Relaxed structures from a DFT study of Nb on Si's site at the 90° Shockley partial in Si (Fd-3m)

They can include metastable forms and reference structures, such as a clean host or a free molecule. Learned potentials proposed many of the starting structures, and made any amorphous part.

The defect in the dipole's cell (NbSi575, net moment 1 μB), relaxed in r2SCAN:
576
Lattice="18.8433 -18.9121 -0.0004 21.0148 18.9121 -0.0003 0 0 15.3992" pbc="T T T"
Si 16.443 -13.001 0.037
Si 23.081 -12.991 0.043
Si 18.661 -12.21 0.034
Si 25.254 -12.157 0.038
Si 11.927 -9.857 0.025
Si 7.477 -6.654 0.048
Si 9.708 -5.787 0.044
Si 30.72 3.351 0.038
Si 30.713 5.776 0.032
Si 32.942 6.652 0.038
Si 26.256 9.062 0.001
Si 28.497 9.858 0.029
Si 15.176 12.161 0.032
Si 21.756 12.212 0.034
Si 17.342 13.005 0.032
Si 23.971 13.001 0.044
Si 21.003 -16.151 0.094
Si 16.531 -15.363 0.073
Si 9.697 -3.37 0.065
Si 31.775 -2.862 0.114
Si 5.067 -2.746 0.103
Si 37.875 -0.398 0.139
Si 35.575 0.371 0.15
Si 35.328 2.738 0.073
Si 8.646 2.9 0.127
Si 4.337 3.569 0.098
Si 17.237 15.359 0.077
Si 23.871 15.361 0.084
Si 19.412 16.165 0.082
Si 2.477 0.403 0.182
Si 4.736 -0.39 0.255
Si 31.281 -0.576 0.416
Si 9.091 0.622 0.53
Si 11.36 0.63 1.423
Si 29.062 -0.62 1.492
Si 15.745 -0.395 1.696
Si 26.429 -3.592 1.828
Si 13.15 -3.474 1.824
Si 19.899 -3.544 1.836
Si 28.639 -2.902 1.81
Si 15.451 -2.742 1.822
Si 22.134 -2.737 1.834
Si 22.378 -0.385 1.794
Si 18.008 0.392 1.764
Si 24.618 0.418 1.771
Si 18.286 2.74 1.82
Si 24.957 2.762 1.845
Si 11.775 2.913 1.784
Si 20.521 3.549 1.837
Si 13.989 3.599 1.804
Si 14.052 5.938 1.843
Si 15.293 -9.842 1.924
Si 21.944 -9.847 1.919
Si 28.522 -9.796 1.87
Si 17.525 -9.058 1.916
Si 24.14 -9.04 1.911
Si 30.741 -6.786 1.868
Si 17.559 -6.694 1.877
Si 24.163 -6.697 1.875
Si 13.087 -5.855 1.877
Si 19.792 -5.903 1.872
Si 26.368 -5.928 1.856
Si 27.252 3.515 1.866
Si 20.632 5.908 1.87
Si 27.33 5.885 1.899
Si 16.26 6.699 1.866
Si 22.864 6.702 1.883
Si 9.686 6.8 1.863
Si 16.285 9.042 1.904
Si 22.9 9.065 1.917
Si 11.905 9.811 1.869
Si 18.479 9.854 1.913
Si 25.131 9.851 1.931
Si 17.68 -16.147 2.004
Si 19.88 -15.353 2.008
Si 13.087 -13.023 1.968
Si 19.779 -12.997 1.965
Si 15.313 -12.214 1.958
Si 21.978 -12.201 1.961
Si 10.816 -9.028 1.953
Si 10.829 -6.622 1.956
Si 32.919 -5.979 1.954
Si 6.321 -5.885 1.978
Si 32.859 -3.646 2.016
Si 6.247 -3.512 2.015
Si 34.987 -2.757 2.015
Si 8.468 -2.647 2.026
Si 31.948 2.656 2.005
Si 5.437 2.77 2.033
Si 34.171 3.516 1.995
Si 7.565 3.663 2.04
Si 7.507 5.994 1.969
Si 29.598 6.624 1.95
Si 29.612 9.031 1.953
Si 18.443 12.209 1.95
Si 25.109 12.222 1.963
Si 20.639 13.006 1.961
Si 20.531 15.363 2.001
Si 22.728 16.155 2.013
Si 1.383 -0.4 2.085
Si 38.973 0.402 2.061
Si 34.593 -0.413 2.154
Si 5.807 0.424 2.202
Si 32.308 0.313 2.301
Si 8.087 -0.309 2.388
Si 12.374 -0.303 3.42
Si 28.053 0.316 3.483
Si 25.756 -0.393 3.633
Si 14.668 0.407 3.596
Si 25.426 -2.737 3.743
Si 12.027 -2.645 3.74
Si 19.075 -0.401 3.705
Si 21.324 0.411 3.724
Si 14.995 2.752 3.722
Si 17.221 3.534 3.747
Si 10.772 3.76 3.736
Si 18.638 -9.842 3.846
Si 25.226 -9.824 3.841
Si 14.17 -9.049 3.846
Si 20.854 -9.049 3.839
Si 27.423 -9.048 3.798
Si 14.2 -6.668 3.807
Si 20.887 -6.69 3.802
Si 27.428 -6.729 3.783
Si 29.646 -6.049 3.782
Si 16.455 -5.903 3.797
Si 23.101 -5.886 3.796
Si 29.654 -3.745 3.751
Si 16.554 -3.54 3.755
Si 23.205 -3.529 3.761
Si 18.815 -2.752 3.759
Si 28.397 2.663 3.76
Si 21.603 2.762 3.763
Si 23.863 3.556 3.774
Si 17.327 5.888 3.784
Si 23.969 5.918 3.808
Si 10.779 6.065 3.776
Si 12.998 6.743 3.775
Si 19.54 6.697 3.798
Si 26.221 6.691 3.825
Si 13.003 9.063 3.796
Si 19.574 9.056 3.832
Si 15.202 9.832 3.83
Si 21.788 9.852 3.845
Si 21.001 -16.151 3.94
Si 16.551 -15.35 3.926
Si 16.454 -12.99 3.889
Si 23.08 -12.991 3.892
Si 18.669 -12.203 3.885
Si 25.253 -12.157 3.887
Si 11.931 -9.85 3.877
Si 7.478 -6.654 3.898
Si 9.708 -5.787 3.894
Si 9.697 -3.37 3.915
Si 5.068 -2.745 3.95
Si 35.354 2.759 3.933
Si 30.729 3.382 3.903
Si 4.335 3.568 3.946
Si 30.719 5.797 3.889
Si 32.95 6.663 3.891
Si 26.255 9.068 3.856
Si 28.497 9.858 3.879
Si 15.174 12.167 3.87
Si 21.758 12.212 3.879
Si 17.346 13.001 3.881
Si 23.971 13.002 3.892
Si 17.248 15.353 3.927
Si 23.872 15.362 3.93
Si 19.422 16.163 3.935
Si 31.784 -2.888 3.957
Si 37.938 -0.393 4.011
Si 2.471 0.403 4.015
Si 8.645 2.9 3.978
Si 4.731 -0.39 4.095
Si 35.679 0.402 4.051
Si 31.338 -0.608 4.325
Si 9.088 0.621 4.381
Si 29.098 -0.609 5.325
Si 11.358 0.63 5.274
Si 15.742 -0.395 5.549
Si 22.43 -0.384 5.631
Si 18.003 0.394 5.621
Si 24.7 0.407 5.589
Si 11.774 2.912 5.635
Si 28.522 -9.794 5.72
Si 30.743 -6.781 5.717
Si 17.564 -6.69 5.728
Si 24.171 -6.689 5.724
Si 13.087 -5.854 5.728
Si 19.798 -5.899 5.723
Si 26.377 -5.918 5.704
Si 26.445 -3.579 5.672
Si 13.15 -3.473 5.674
Si 19.907 -3.54 5.687
Si 28.66 -2.888 5.654
Si 15.451 -2.741 5.673
Si 22.144 -2.733 5.684
Si 18.284 2.743 5.673
Si 24.977 2.755 5.687
Si 27.277 3.489 5.693
Si 13.988 3.6 5.656
Si 20.519 3.552 5.69
Si 14.051 5.939 5.697
Si 20.63 5.91 5.722
Si 27.341 5.87 5.739
Si 16.262 6.694 5.711
Si 22.862 6.704 5.735
Si 9.685 6.801 5.713
Si 16.289 9.034 5.743
Si 11.905 9.815 5.72
Si 13.094 -13.015 5.821
Si 19.787 -12.991 5.816
Si 15.32 -12.208 5.81
Si 21.984 -12.196 5.811
Si 15.297 -9.838 5.776
Si 21.95 -9.842 5.769
Si 17.529 -9.054 5.767
Si 10.817 -9.024 5.804
Si 24.146 -9.034 5.761
Si 10.829 -6.619 5.807
Si 32.927 -5.987 5.801
Si 6.319 -5.882 5.827
Si 7.506 5.995 5.819
Si 29.601 6.63 5.805
Si 29.612 9.036 5.805
Si 22.899 9.067 5.769
Si 18.482 9.85 5.761
Si 25.129 9.855 5.783
Si 18.451 12.203 5.796
Si 25.107 12.225 5.815
Si 20.646 13.002 5.809
Si 20.542 15.358 5.85
Si 17.694 -16.14 5.858
Si 19.891 -15.347 5.86
Si 32.874 -3.656 5.863
Si 6.244 -3.51 5.864
Si 35.001 -2.76 5.862
Si 8.466 -2.646 5.876
Si 1.418 -0.397 5.939
Si 39.031 0.414 5.92
Si 31.965 2.66 5.857
Si 5.433 2.771 5.882
Si 34.186 3.525 5.85
Si 7.563 3.663 5.889
Si 22.737 16.155 5.863
Si 34.64 -0.412 6.01
Si 5.796 0.423 6.05
Si 8.079 -0.309 6.237
Si 32.364 0.322 6.17
Si 12.371 -0.303 7.27
Si 28.1 0.339 7.333
Si 14.664 0.407 7.446
Si 19.093 -0.4 7.548
Si 25.794 -0.388 7.494
Si 27.427 -9.04 7.648
Si 27.436 -6.718 7.632
Si 29.654 -6.034 7.633
Si 16.456 -5.901 7.647
Si 23.11 -5.88 7.646
Si 29.678 -3.725 7.596
Si 16.555 -3.538 7.604
Si 23.217 -3.523 7.611
Si 18.819 -2.75 7.607
Si 25.444 -2.729 7.591
Si 12.025 -2.645 7.59
Si 21.353 0.408 7.56
Si 28.415 2.68 7.611
Si 14.995 2.75 7.572
Si 21.612 2.76 7.609
Si 17.218 3.538 7.599
Si 23.874 3.548 7.617
Si 10.771 3.761 7.586
Si 17.324 5.894 7.636
Si 10.778 6.067 7.626
Si 12.995 6.75 7.628
Si 19.538 6.7 7.649
Si 16.46 -12.986 7.74
Si 23.083 -12.988 7.744
Si 18.674 -12.199 7.736
Si 25.256 -12.153 7.738
Si 11.933 -9.847 7.727
Si 18.643 -9.839 7.697
Si 25.23 -9.818 7.691
Si 14.172 -9.047 7.696
Si 20.859 -9.045 7.69
Si 7.475 -6.65 7.746
Si 14.201 -6.666 7.657
Si 20.893 -6.686 7.653
Si 9.707 -5.785 7.744
Si 30.726 5.798 7.74
Si 23.972 5.912 7.654
Si 26.226 6.679 7.667
Si 32.955 6.666 7.743
Si 13.001 9.073 7.651
Si 19.573 9.057 7.684
Si 26.256 9.061 7.702
Si 15.21 9.812 7.671
Si 21.787 9.854 7.697
Si 28.495 9.864 7.727
Si 15.194 12.137 7.7
Si 21.756 12.213 7.733
Si 17.357 12.993 7.726
Si 23.97 13.004 7.745
Si 21.004 -16.149 7.795
Si 16.559 -15.346 7.778
Si 9.695 -3.369 7.765
Si 31.817 -2.886 7.804
Si 5.067 -2.745 7.803
Si 37.978 -0.391 7.85
Si 35.366 2.759 7.785
Si 8.644 2.901 7.827
Si 30.748 3.381 7.759
Si 4.338 3.571 7.798
Si 17.263 15.344 7.77
Si 23.871 15.363 7.785
Si 19.435 16.161 7.781
Si 2.476 0.405 7.881
Si 35.738 0.408 7.89
Si 4.734 -0.389 7.954
Si 31.441 -0.599 8.204
Si 9.085 0.622 8.23
Si 11.355 0.63 9.123
Si 29.14 -0.584 9.194
Si 15.744 -0.395 9.394
Si 24.713 0.403 9.444
Si 26.454 -3.567 9.526
Si 13.15 -3.473 9.523
Si 19.908 -3.54 9.535
Si 28.674 -2.865 9.497
Si 15.451 -2.741 9.521
Si 22.147 -2.732 9.531
Si 22.437 -0.384 9.482
Si 18.007 0.394 9.46
Si 18.286 2.743 9.519
Si 24.98 2.753 9.538
Si 11.773 2.911 9.484
Si 27.278 3.486 9.544
Si 13.988 3.598 9.504
Si 20.522 3.551 9.535
Si 14.052 5.937 9.544
Si 15.297 -9.839 9.625
Si 21.953 -9.839 9.62
Si 28.524 -9.789 9.57
Si 17.528 -9.054 9.616
Si 24.151 -9.027 9.612
Si 30.746 -6.758 9.573
Si 17.564 -6.69 9.577
Si 24.179 -6.682 9.576
Si 32.953 -6.038 9.63
Si 13.087 -5.854 9.577
Si 19.798 -5.899 9.572
Si 26.389 -5.906 9.555
Si 20.631 5.91 9.57
Si 27.34 5.868 9.589
Si 29.596 6.639 9.647
Si 16.26 6.7 9.566
Si 22.864 6.702 9.581
Si 9.686 6.805 9.563
Si 16.286 9.043 9.603
Si 22.899 9.066 9.617
Si 11.901 9.83 9.578
Si 18.481 9.851 9.613
Si 25.131 9.851 9.63
Si 17.691 -16.143 9.714
Si 19.889 -15.348 9.713
Si 13.095 -13.021 9.671
Si 19.786 -12.992 9.668
Si 15.32 -12.21 9.66
Si 21.985 -12.194 9.663
Si 10.816 -9.024 9.653
Si 10.829 -6.619 9.656
Si 6.319 -5.883 9.678
Si 32.912 -3.729 9.667
Si 6.245 -3.511 9.716
Si 35.018 -2.772 9.7
Si 8.466 -2.646 9.727
Si 31.978 2.627 9.706
Si 5.436 2.773 9.734
Si 34.186 3.518 9.702
Si 7.565 3.665 9.741
Si 7.508 5.998 9.669
Si 29.61 9.041 9.651
Si 18.447 12.204 9.652
Si 25.107 12.222 9.664
Si 20.643 13.004 9.663
Si 20.537 15.36 9.706
Si 22.733 16.156 9.718
Si 1.406 -0.396 9.802
Si 34.709 -0.418 9.826
Si 39.011 0.408 9.793
Si 5.801 0.425 9.905
Si 8.082 -0.309 10.089
Si 32.478 0.294 10.066
Si 12.373 -0.303 11.118
Si 28.059 0.327 11.247
Si 14.668 0.406 11.293
Si 12.026 -2.645 11.44
Si 19.083 -0.4 11.392
Si 25.773 -0.413 11.363
Si 21.338 0.41 11.399
Si 14.996 2.75 11.42
Si 17.22 3.537 11.447
Si 10.772 3.76 11.435
Si 18.638 -9.844 11.546
Si 25.243 -9.8 11.541
Si 14.169 -9.05 11.546
Si 20.854 -9.049 11.539
Si 27.445 -9.014 11.497
Si 14.2 -6.668 11.507
Si 20.888 -6.691 11.501
Si 27.464 -6.68 11.485
Si 29.687 -5.96 11.494
Si 16.454 -5.903 11.496
Si 23.104 -5.886 11.495
Si 29.715 -3.614 11.469
Si 16.554 -3.539 11.452
Si 23.207 -3.53 11.461
Si 18.816 -2.751 11.454
Si 25.436 -2.749 11.45
Nb 30.627 -0.8 11.525
Si 28.41 2.678 11.468
Si 21.609 2.761 11.456
Si 23.869 3.551 11.463
Si 17.325 5.893 11.486
Si 23.971 5.914 11.502
Si 10.779 6.066 11.475
Si 12.998 6.743 11.473
Si 19.539 6.699 11.498
Si 26.225 6.682 11.515
Si 13.004 9.064 11.494
Si 19.573 9.057 11.535
Si 15.205 9.828 11.535
Si 21.788 9.852 11.546
Si 21.007 -16.147 11.646
Si 16.544 -15.357 11.631
Si 16.45 -12.997 11.592
Si 23.089 -12.981 11.593
Si 18.666 -12.205 11.587
Si 25.263 -12.141 11.587
Si 11.931 -9.851 11.576
Si 7.476 -6.653 11.598
Si 9.707 -5.786 11.594
Si 9.696 -3.369 11.615
Si 31.973 -2.889 11.611
Si 35.35 2.736 11.639
Si 30.736 3.397 11.586
Si 4.341 3.576 11.648
Si 30.715 5.807 11.575
Si 32.948 6.662 11.588
Si 26.256 9.062 11.551
Si 28.496 9.86 11.578
Si 15.18 12.159 11.58
Si 21.756 12.212 11.584
Si 17.35 12.997 11.583
Si 23.97 13.001 11.594
Si 17.246 15.346 11.632
Si 23.871 15.361 11.636
Si 19.421 16.161 11.639
Si 5.067 -2.745 11.654
Si 37.94 -0.396 11.729
Si 2.477 0.406 11.735
Si 8.646 2.9 11.677
Si 4.734 -0.39 11.805
Si 35.674 0.376 11.782
Si 9.088 0.621 12.08
Si 11.359 0.63 12.973
Si 15.744 -0.395 13.243
Si 28.926 -0.505 13.335
Si 22.405 -0.386 13.322
Si 18.006 0.394 13.31
Si 24.663 0.41 13.284
Si 11.775 2.912 13.334
Si 28.523 -9.792 13.419
Si 30.744 -6.774 13.418
Si 17.557 -6.698 13.426
Si 24.171 -6.689 13.425
Si 13.086 -5.855 13.427
Si 19.791 -5.905 13.42
Si 26.38 -5.917 13.409
Si 26.45 -3.581 13.38
Si 13.15 -3.473 13.373
Si 19.9 -3.545 13.383
Si 28.659 -2.836 13.401
Si 15.451 -2.741 13.37
Si 22.137 -2.737 13.38
Si 18.285 2.743 13.369
Si 24.969 2.756 13.385
Si 27.267 3.493 13.396
Si 13.99 3.597 13.354
Si 20.521 3.55 13.384
Si 14.053 5.936 13.394
Si 20.631 5.909 13.42
Si 27.336 5.872 13.437
Si 16.261 6.699 13.416
Si 22.864 6.703 13.431
Si 9.686 6.803 13.411
Si 11.903 9.818 13.412
Si 13.067 -13.053 13.517
Si 19.784 -12.994 13.516
Si 15.298 -12.23 13.508
Si 21.982 -12.197 13.512
Si 15.286 -9.854 13.474
Si 21.949 -9.843 13.468
Si 17.519 -9.064 13.465
Si 10.815 -9.027 13.502
Si 24.146 -9.032 13.461
Si 10.829 -6.621 13.506
Si 32.926 -5.994 13.513
Si 6.32 -5.884 13.528
Si 31.899 2.574 13.518
Si 34.131 3.473 13.541
Si 7.508 5.997 13.518
Si 29.598 6.627 13.5
Si 16.286 9.041 13.455
Si 29.611 9.033 13.504
Si 22.899 9.066 13.467
Si 18.48 9.852 13.465
Si 25.131 9.852 13.48
Si 18.445 12.206 13.505
Si 25.108 12.222 13.514
Si 20.641 13.003 13.514
Si 17.688 -16.146 13.562
Si 19.886 -15.35 13.562
Si 32.871 -3.669 13.597
Si 6.246 -3.511 13.566
Si 34.986 -2.747 13.555
Si 8.467 -2.646 13.576
Si 34.432 -0.432 13.641
Si 31.999 0.154 13.575
Si 39.008 0.406 13.644
Si 5.437 2.772 13.583
Si 7.565 3.664 13.589
Si 20.534 15.358 13.556
Si 22.73 16.154 13.567
Si 1.405 -0.399 13.653
Si 5.803 0.424 13.754
Si 8.084 -0.309 13.939
Si 12.375 -0.303 14.969
Si 14.669 0.406 15.144
Si 19.08 -0.402 15.243
Si 25.644 -0.395 15.232
Si 27.871 0.384 15.193
Si 27.423 -9.049 15.348
Si 27.428 -6.73 15.336
Si 29.646 -6.052 15.334
Si 16.452 -5.904 15.346
Si 23.097 -5.891 15.345
Si 29.66 -3.748 15.316
Si 16.553 -3.541 15.302
Si 23.197 -3.536 15.31
Si 18.815 -2.753 15.305
Si 25.418 -2.747 15.298
Si 12.027 -2.646 15.29
Si 21.333 0.409 15.255
Si 14.997 2.75 15.271
Si 28.364 2.7 15.34
Si 21.606 2.76 15.307
Si 17.221 3.536 15.297
Si 23.866 3.552 15.315
Si 10.773 3.761 15.284
Si 17.326 5.892 15.336
Si 10.779 6.067 15.324
Si 12.997 6.746 15.321
Si 19.54 6.698 15.349
Si 13.002 9.068 15.341
Si 18.634 -9.849 15.395
Si 25.226 -9.823 15.391
Si 14.166 -9.054 15.394
Si 20.85 -9.053 15.388
Si 14.198 -6.671 15.356
Si 20.883 -6.695 15.35
Si 23.97 5.915 15.352
Si 26.224 6.683 15.367
Si 19.574 9.056 15.385
Si 15.202 9.829 15.384
Si 21.788 9.852 15.397
